Calculated properties

| Crystal | Symmetry | Functional | Remark | Formation energy per atom [eV per atom] |
|---|---|---|---|---|
| Ba2IrO4 | I4/mmm | DFT (LDA) | doubtful: it includes the strain energy of another functional's geometry | -2.31 |